{"compound": "GaAs", "system": "(110) surface plane, film 8.0 angstroms in thickness", "experiment": "electron affinity 4.07 eV (single crystal, (110) face, photoelectric threshold minus gap)", "method": "SCAN", "electron affinity [eV]": 3.99}
{"compound": "triclinic Ga2Al2Se3S3", "space_group": "P1", "system": "S-site Cl (next to 2 Al and 1 Ga), dopant: Cl, 11.1%", "method": "DFT-PBE", "lattice constant a [Å]": 6.915, "lattice constant b [Å]": 6.850, "lattice constant c [Å]": 7.277, "mean distance from the doped site to its 3 nearest neighbours [Å]": 2.725, "change in volume per atom [%]": 3.415}
{"compound": "HfSnS2Se2", "space_group": "Pm", "system": "sheet, 2 layers", "method": "DFT-HSE06", "remark": "doubtful", "electron affinity [eV]": 6.08}
{"compound": "HfZrN2", "space_group": "P-6m2", "system": "C substituting for N, 25% C", "method": "TPSS", "density of states within about 0.4 eV of the Fermi level [states/eV per atom]": 0.260}
{"compound": "monoclinic TaSnSe4", "space_group": "P2/m", "method": "PBE+D3(BJ)", "formation energy [eV per atom]": -0.54}
{"compound": "Hf2CN", "space_group": "R-3m", "system": "neutral Hf vacancy (next to 6 C), 32-atom cell, from the pure elements", "method": "DFT-PBEsol", "formation energy [eV]": 7.99}
{"compound": "Li3Ag3Cl5Br", "space_group": "P3m1", "system": "Au substituting for Ag (site 1 of 3), 1 in 9", "method": "HSE06@PBE", "theoretical widest gap near the Fermi level [eV]": 2.278, "theoretical gap between filled and empty levels [eV]": 2.278}
{"compound": "monoclinic Sn2PtS3Se3", "space_group": "Cm", "system": "atomically thin sheet, thickness of 2 layers", "method": "optB86b-vdW", "theoretical band gap [eV]": 0.95}